tetragonal mercurous fluoride (space group I4/mmm, No. 139) by r2SCAN+D4 (remark: doubtful: it includes the strain energy of another functional's geometry) -> ΔE_f -1.36 eV/atom [measured: formation enthalpy -485.3 kJ/mol for Hg2F2 (298.15 K)]
monoclinic Ni3Pt2Ag (space group Cm, No. 8) by SevenNet-0 (machine-learned potential) -> ΔE_f 0.09 eV/atom
trigonal ordered Ge0.5Si0.5C (space group P3m1, No. 156) by r2SCAN -> ΔE_f 0.44 eV/atom
orthorhombic Cs2GeF2Br2Cl2 (space group Fmmm, No. 69) by PBEsol -> ΔE_f -1.83 eV/atom
tetragonal LaAuAg (space group I4mm, No. 107) by MACE-MPA-0 (machine-learned potential) -> ΔE_f -0.54 eV/atom
tetragonal Cs3TaS4 (space group I-42m, No. 121) by rSCAN -> ΔE_f -1.39 eV/atom
trigonal SnGe8Si3 (space group P3m1, No. 156) by PBEsol -> ΔE_f 0.06 eV/atom
tetragonal MgPb4SSe4 (space group I4/m, No. 87) by rSCAN (remark: doubtful: it includes the strain energy of another functional's geometry) -> ΔE_f -0.81 eV/atom
monoclinic CdSr2O3 (space group C2/m, No. 12) by PBEsol+D3(BJ) (remark: doubtful: it includes the strain energy of another functional's geometry) -> ΔE_f -2.45 eV/atom
rhombohedral ordered InAs0.2Sb0.8 (space group R3m, No. 160) by optB88-vdW -> ΔE_f -0.11 eV/atom
tetragonal HfSc2Cu (space group P4/mmm, No. 123) by PET-OMat-S (machine-learned potential) -> ΔE_f -0.11 eV/atom
monoclinic K2TlInSb2 (space group Cm, No. 8) by LAK -> ΔE_f -0.41 eV/atom
monoclinic CaZnIn (space group C2/m, No. 12) by LDA (remark: doubtful: it includes the strain energy of another functional's geometry) -> ΔE_f -0.43 eV/atom
rhombohedral Mo2Ti3Hf2N7 (space group R3m, No. 160) by PBEsol -> ΔE_f -1.42 eV/atom
Ce2IrGe (space group P21/m) by BEEF-vdW (remark: doubtful: it includes the strain energy of another functional's geometry) -> ΔE_f -0.74 eV/atom
tetragonal Y5CuIn4 (space group P4/mmm, No. 123) by BLYP (remark: doubtful: it includes the strain energy of another functional's geometry) -> ΔE_f -0.40 eV/atom